First-principles data

Q: What does HSE06 (partly with r2SCAN force constants) + T-matrix and Boltzmann transport give for an aluminum interstitial defect in 4H-silicon carbide (4H polytype, +1 charge state, free-carrier scattering neglected, directionally averaged) (remark: the same calculation in r2SCAN missed its lab check on dopants that give free carriers; the defect's scattering is probably a little low; from a small supercell, whose images affect the defect strongly)?
A: The concentration of defects at which the phonon thermal conductivity at 300 K falls by 10% is 4.4e+18 cm⁻³ and the concentration of defects at which the phonon thermal conductivity at 300 K falls by 50% is 7.4e+19 cm⁻³.